First-principles data

* [Cr(C2H4O7P2)(H2O)4]⁻(aq), octahedral, quartet, ligand bound by 2 phosphoryl O, protonated at alcohol O; ligand, in any protonation state: 1-hydroxyethane-1,1-diphosphonate: B3LYP-D4/C-PCM with 12 explicit outer waters average distance from chromium to the bound phosphoryl oxygen 1.938 angstrom, mean Cr–O(aqua) distance 2.034 angstrom, number of hydrogen bonds donated to outer-sphere water molecules 5, number of H-bonds accepted by the solute from the outer waters 10